Simulation summary

Task: estimate the PBEsol result for Pb4GaVO8 (space group Cmmm, no. 65) (P = 2 GPa).
Answer: hole eff. mass (directional harmonic avg.) 0.407 m₀